formula; symmetry; functional; result; measured
Mn3Ca2O8; R-3m, #166; r2SCAN meta-GGA; "density 4.12 g/cm³; energy above competing phases 40 meV/atom; cohesive energy 5.30 eV/atom"; -
PdMoHf2; Fm-3m, #225; r2SCAN meta-GGA; "density 13.02 g/cm³; energy above competing phases 46 meV/atom; cohesive energy 6.02 eV/atom; states at Fermi level 0.39 per eV per atom"; -
Ga2GeS; Pna2_1, #33; r2SCAN meta-GGA; "density 4.59 g/cm³; energy above competing phases 18 meV/atom; cohesive energy 3.49 eV/atom"; -
AlMnSi; I4mm, #107; r2SCAN meta-GGA; "density 5.13 g/cm³; energy above competing phases 28 meV/atom; cohesive energy 4.12 eV/atom"; -
CsUVO6; P21/c; r2SCAN+rVV10; "density 5.59 g/cm³; energy above competing phases -64 meV/atom; cohesive energy 6.17 eV/atom"; density = 5.51 g/cm³ (margaritasite)
spinel CdY2S4; Fd-3m, #227; r2SCAN meta-GGA; "density 3.91 g/cm³; energy above competing phases -2 meV/atom; cohesive energy 4.97 eV/atom"; density = 3.94 g/cm³ (spinel, calculated from X-ray cell)
CuLuO2; R-3m, #166; r2SCAN meta-GGA; "density 7.76 g/cm³; energy above competing phases 31 meV/atom; cohesive energy 6.05 eV/atom"; -
DyNiSi2; Cmcm; r2SCAN meta-GGA; "density 7.19 g/cm³; energy above competing phases -29 meV/atom; states at Fermi level 0.34 per eV per atom"; -
RhTaTe4; Pmn2_1, #31; r2SCAN+D4; "density 8.19 g/cm³; energy above competing phases -19 meV/atom; states at Fermi level 0.13 per eV per atom"; -
InSb2Te4; R-3m, #166; r2SCAN+rVV10; "density 6.49 g/cm³; energy above competing phases 37 meV/atom; cohesive energy 2.80 eV/atom; states at Fermi level 0.45 per eV per atom"; -
CoLu8Ge3O20; P1, #1; r2SCAN meta-GGA; "density 7.74 g/cm³; energy above competing phases 46 meV/atom; cohesive energy 6.40 eV/atom"; -
η-Zn2Mg; P6_3/mmc, #194; r2SCAN+rVV10; "density 5.42 g/cm³; cohesive energy 1.88 eV/atom; states at Fermi level 0.211 per eV per atom"; Zn2Mg (η', distorted Ni2In (B8_2) type, P21/m): density = 4.34 g/cm³ (density from lattice constants, precipitate in Al-Zn-Mg alloy, electron diffraction)
SbAsSe3; P2_1/c, #14; r2SCAN+rVV10; "density 5.23 g/cm³; energy above competing phases 19 meV/atom; cohesive energy 2.99 eV/atom"; -
PtLi2Ge2; I4_1/amd, #141; r2SCAN meta-GGA; "density 7.41 g/cm³; energy above competing phases 8 meV/atom; cohesive energy 3.85 eV/atom; states at Fermi level 0.29 per eV per atom"; -
Al2MnSi; P2_1/c, #14; r2SCAN+rVV10; "density 3.86 g/cm³; cohesive energy 4.11 eV/atom"; -
ZnSb2O4; P42/mbc; r2SCAN meta-GGA; "density 5.68 g/cm³; energy above competing phases -8 meV/atom; cohesive energy 4.04 eV/atom"; -